| formula | symmetry | theory | calculated energy gap [eV] |
|---|---|---|---|
| MgCr2S4 | Fd-3m | DFT (PBEsol) | 0.68 |